r²SCAN gives TaNbO5 in #12 an average nearest-neighbor distance around Ta (CN = 6) of 1.989 Å. PBE+D3(BJ) predicts that TaW2MoS8 in #1 has an average nearest-neighbor distance around Ta (CN = 6) of 2.442 Å. r²SCAN predicts that Hf2Zr2TaNbN6 in #38 has an average nearest-neighbor distance around Ta (CN = 6) of 2.265 Å. GGA-PBEsol gives Zr4TaNbW2C8 in #2 an average nearest-neighbor distance around Ta (CN = 6) of 2.220 Å. GGA-PBE gives HfZr4Ta2N7 in #12 an average nearest-neighbor distance around Ta (CN = 6) of 2.235 Å. GGA-PBEsol predicts that HfTaW2O8 in P-1 has an average nearest-neighbor distance around Ta (CN = 6) of 2.038 Å. GGA-PBE predicts that Ta3NbN4O4 in #8 has an average nearest-neighbor distance around Ta (CN = 6) of 2.075 Å and an average nearest-neighbor distance around Nb (CN = 6) of 2.060 Å. GGA-PBEsol predicts that Hf2Ta3CN4 in #8 has an average nearest-neighbor distance around Ta (CN = 6) of 2.217 Å.